Simulation summary

Task: estimate the ωB97X-D3(BJ) result for gaseous PtMe2(PMe3)⁺ (doublet, cation of: dimethyl(trimethylphosphine)platinum).
Answer: highest Hirshfeld spin population on one methyl ligand 0.27 and Hirshfeld spin population on the trimethylphosphine ligand 0.21